DFT results

| formula | symmetry | system | method | result | observed |
|---|---|---|---|---|---|
| Cu3Au-type MnPt₃ | - | - | GGA-PBEsol | density of states within about 0.4 eV of the Fermi level 0.829 states/eV per atom; spin polarisation near the Fermi level 30.28 %; largest spin moment on one atom 3.768 μB | ordered moment 3.6 μB (Cu3Au type, for Mn, 77 K, neutron diffraction and magnetization) |
| Si₂CGe | P6₃mc, No. 186 | B_C center, substitution level 1/8 | GFN1-xTB (tight binding) | density of states within about 0.4 eV of the Fermi level 0.105 states/eV per atom | - |
| Mo₆PtAl | Pm3̄, No. 200 | - | GGA-PBE | density of states within about 0.4 eV of the Fermi level 0.661 states/eV per atom | - |
| LaAl₂Ge₂ | P3̄m1, No. 164 | neutral Ge_Al center, biaxial ε∥ = -1.5% on (0001), 45 atoms/cell | r²SCAN | density of states within about 0.4 eV of the Fermi level 0.342 states/eV per atom | - |